First-principles data

VTe2H (R3m), sheet, 3 layers
functional: PET-OMat-S+D3(BJ) (machine-learned potential)
cleavage energy: 0.63 J/m2

Rh4Cu (I4/m), (110) surface, 8.4 Å film
functional: PBEsol
calculated band gap: 0.00 eV

InGa3Se3S, neutral Se vacancy (next to 3 Ga) in a sheet, 48-atom cell
functional: r²SCAN
remark: doubtful
electron affinity: 4.45 eV

BaPdAgSb2 (Cmme), Sn substituting for Sb (4-fold site), 1 in 12
functional: r²SCAN
lattice constant a: 6.769 Å
lattice constant b: 6.790 Å
lattice constant c: 11.19 Å
mean distance from the doped site to its 4 nearest neighbours: 2.726 Å
change in volume per atom: -0.081 %